Calculated properties

compound  space group  case  theory  strain normal to the (0001) plane [%]
N1 Ti6  #162  (0001) in-plane biaxial strain of +0.5%  DFT-r2SCAN  -0.287
ordered Hg0.4Cd0.6S0.8Se0.2  #160  (0001) in-plane biaxial strain of +2%  DFT-r2SCAN  -1.899
Fe2P-type Pd2Ge  -  (0001) in-plane biaxial strain of -1%  DFT-r2SCAN  1.654
B3 P2 Sb1  #156  (0001) in-plane biaxial strain of +1%  DFT-r2SCAN  -0.215
MnAl5  P-62m  +1% biaxial strain in the (0001) plane  DFT-r2SCAN  -0.491
Mn  #166  (0001) in-plane biaxial strain of -2%  DFT-r2SCAN  1.248
Ti2Mo2Se5Te3  P3m1  +3% biaxial strain in the (0001) plane  r2SCAN+rVV10  -1.571
Al2 Ga1 Ge1 La2  #187  (0001) in-plane biaxial strain of +0.5%  DFT-r2SCAN  -0.372
Pb5 Pt6 Sn1  #155  (0001) in-plane biaxial strain of -2.25%  DFT-r2SCAN  1.607
Al1 O3 Y1  #167  (0001) in-plane biaxial strain of -1.2%  DFT-HSE06  0.605
Pb2SnSTe2  P3m1  +0.8% biaxial strain in the (0001) plane  DFT-r2SCAN  -0.963
CdPbF6  R-3  +1.5% biaxial strain in the (0001) plane  DFT-r2SCAN  -1.148
Al1 Ga1 N1 P1  #160  (0001) in-plane biaxial strain of -1%  DFT-r2SCAN  0.430
As3 Ga5 In1 Sb3  #156  (0001) in-plane biaxial strain of +0.8%  DFT-r2SCAN  -0.403
Al6 As5 Sb1  #156  (0001) in-plane biaxial strain of -1.5%  DFT-r2SCAN  0.742
Co1 Ge1 Ti1  #189  (0001) in-plane biaxial strain of +2.4%  DFT-PBEsol  -2.937
TiPdGe  P-62m  +1.2% biaxial strain in the (0001) plane  DFT-r2SCAN  -1.597
Hf1 N3 Nb1 Zr1  #156  (0001) in-plane biaxial strain of -1.5%  DFT-r2SCAN  1.383
Sc2YAl2N5  R3m  +1.5% biaxial strain in the (0001) plane  DFT-HSE06  -0.544
Cd2Hg2ZnS5  R3m  -1.5% biaxial strain in the (0001) plane  DFT-HSE06  1.214
ordered Cd0.375Hg0.25Zn0.375S  #156  (0001) in-plane biaxial strain of -2%  DFT-HSE06  1.516
Pt1 Se1  #160  (0001) in-plane biaxial strain of +1%  DFT-r2SCAN  -1.003
ordered In0.5Al0.5P0.75As0.25  #160  (0001) in-plane biaxial strain of -1.5%  DFT-HSE06  0.828
Sn6SiC  P3m1  +0.75% biaxial strain in the (0001) plane  DFT-r2SCAN  -0.357
ordered In0.6Ga0.4P0.8Sb0.2  #160  (0001) in-plane biaxial strain of +1.6%  DFT-r2SCAN  -0.792
C1 F2 Sc2  #166  (0001) in-plane biaxial strain of +2.25%  HSE06+D3  -1.040
Al1 B1 Ga1 P3  #156  (0001) in-plane biaxial strain of +0.75%  DFT-r2SCAN  -0.291
Al2 Mg1 O6 Sn1  #146  (0001) in-plane biaxial strain of +1.5%  DFT-r2SCAN  -0.856
Al2 B1 Ga1 P4  #160  (0001) in-plane biaxial strain of -2.4%  DFT-r2SCAN  1.077
Mn2NiPt9  P-3m1  +0.8% biaxial strain in the (0001) plane  DFT-PBEsol  -0.629
Ag1 Ca1 Cl1 Se1  #166  (0001) in-plane biaxial strain of +1.5%  HSE06+D3  -2.477
ordered ZrS0.5Se0.5Te  #156  (0001) in-plane biaxial strain of -1%  r2SCAN+rVV10  0.643